{"compound": "H2O2(ads) on CH2CHCH2-precovered Rh(111) with a CH2CHCH2 areal density of 3.0 × 10^14 cm⁻²", "system": "1.01 nm² cell", "method": "rev-vdW-DF2", "remark": "this method missed its lab check on clean surfaces", "adsorption energy (negative if bound) [eV]": -0.60}